Computed values

At the HSE level, Cd₃HgSTe₃ (R3m) (with the lattice vectors of HgZn₃STe₃) shows a calculated bandgap of 0.7 eV.
At the HSE12+SOC level, the zirconium tantalum platinum germanide ZrTa₃Pt₂Ge₄ (Cm) (uniaxially strained by +1% along [001]) shows a calculated bandgap of 0.0 eV.
At the GGA-PBEsol level, intermetallic Sr₁₂Ag₂AlIn (Cmmm) shows a calculated bandgap of 0.0 eV.
At the r²SCAN level, C₅Ge₄Si₇ (Pm) shows a calculated bandgap of 0.0 eV.